DFT results

When the band of the wag of SiH2 bonded to two Si (one mode per cell) at the reacting site before the step SiH2* → Si* + H2(g) (bridging the two atoms of one dimer (Si and Si)) on otherwise clean Si(001)-2×1 (2.4 nm² cell) is calculated with r2SCAN+rVV10 (remark: not checked against measurements; this method's intensities are noisy on Si and Ge, and weak ones by twofold or more), the infrared intensity per cell for polarization perpendicular to the surface is 0.1 km/mol.

When the band of the O-H stretch of OH bonded to Si (2 modes per cell) at the reacting site before the step Hf-O-H* + HfCl4 → Hf-O-HfCl3* + HCl (earlier: HfCl4 binds at O-H and loses Cl as HCl, then H2O replaces the grafted group's Cl with OH, releasing HCl (three times)) on hydroxylated α-cristobalite SiO2(101) (single silanols, 4.9 OH/nm²) (1.6 nm² surface cell) is calculated with GGA-PBEsol (remark: not checked against measurements), the infrared intensity per cell for polarization perpendicular to the surface is 7.1 km/mol.

When the band of the Al-N stretch of NH2 bonded to Al and Hf (one mode per cell) at the reacting site after the step N-H* + Hf(NEtMe)4 → N-Hf(NEtMe)3* + HNEtMe on AlN(10-10) fully covered with Al–NH2 and N–H groups (one adsorbate per top-layer Al or N) (0.9 nm² surface cell) is calculated with GGA-PBEsol (remark: not checked against measurements; the product may have lower forms), the infrared intensity per cell for polarization perpendicular to the surface is 16 km/mol.

When the band of the O-H stretch of hydrogen-bonded OH bonded to two Al and Hf (2 modes per cell) at the reacting site after the step O-H* + Hf(MeCp)2Me(OMe) → O-Hf(MeCp)2(OMe)* + CH4 on hydroxylated α-Al2O3(0001) (15.3 bridging OH/nm²) (1.4 nm² surface cell) is calculated with rev-vdW-DF2 (remark: not checked against measurements; the product may have lower forms), the infrared intensity per cell for polarization perpendicular to the surface is 0.7 km/mol.

We ran GGA-PBEsol on the band of the symmetric C-H stretch of CH3 bonded to Si (the higher in wavenumber of 2 such; one mode per cell) at the reacting site after the step O-H* + SiMe2(NMe2)2 → O-SiMe2(NMe2)* + HNMe2 on hydroxylated (-111)-oriented monoclinic HfO2 surface with 2.3 × 10¹⁴ terminal and 2.3 × 10¹⁴ bridging OH per cm² (1.3 nm² surface cell) (remark: not checked against measurements; the product may have lower forms; rough, from few k-points) and found that its IR intensity per cell summed over both in-plane directions is 0.0 km/mol.

We ran r2SCAN+rVV10 on the band of the symmetric Si-H stretch of SiH3 bonded to Ge (one mode per cell) at the reacting site before the step SiH3* → SiH* + H2(g) (at two bonded surface atoms (Ge-SiH3 and Ge-H)) on otherwise H-passivated (110) surface of Ge (1.4 nm² surface cell) (remark: not checked against measurements; this method's intensities are noisy on Si and Ge, and weak ones by twofold or more) and found that its infrared intensity per cell for polarization perpendicular to the surface is 32 km/mol.

When the band of the antisymmetric C-H stretch of CH3 bonded to Si (6 modes per cell) at the reacting site after the step N-H* + SiMe3Cl → N-SiMe3* + HCl on β-Si3N4(0001) covered with NH2 (6.0 nm⁻²) and NH (6.0 nm⁻²) (1.5 nm² surface cell) is calculated with r2SCAN+rVV10 (remark: not checked against measurements; the product may have lower forms), the infrared intensity per cell for polarization perpendicular to the surface is 36 km/mol.

When the band of the rock of CH3 bonded to Ru and Si (the 2nd highest in wavenumber of 3 such; one mode per cell) at the reacting site before the step Cl* + SiMe3* → SiMe3Cl (earlier: SiMe3Cl dissociates at its bond to Cl) on bare Ru(0001) (1.0 nm² cell) is calculated with rev-vdW-DF2 (remark: not checked against measurements), the infrared intensity per cell for polarization perpendicular to the surface is 0.3 km/mol.

We ran r2SCAN+rVV10 on the band of the torsion of NH2 bonded to Ga (the 3rd highest in wavenumber of 4 such; 3 modes per cell) on GaN(0001) with 0.75 ML NH2 and 0.25 ML NH3 on the top-layer Ga atoms (1.0 nm² surface cell) (remark: not checked against measurements; the slab has an unscreened polarization field) and found that its infrared intensity per cell for polarization perpendicular to the surface is 1.2 km/mol.